Within r2SCAN, a Ga atom (bonded to 4 O at 1.84 to 1.87 Å) in InGaZnO$_4$ (amorphous, quench rate = 3 K/ps) (defect-free, melt-quenched sample 2) (remark: such values missed their lab check; a learned potential made the glass) is found to have a NQCC C_Q for Ga-71 of 10.3 MHz and a quadrupolar asymmetry parameter η$_Q$ of 0.22.